Q: What does r²SCAN give for AlGa2In3P2As4 in P1?
A: The mean electron mass is 0.08 m_e.

Q: What does TASK give for Mg3CdO4 in Pmm2?
A: The mean electron mass is 0.38 m_e.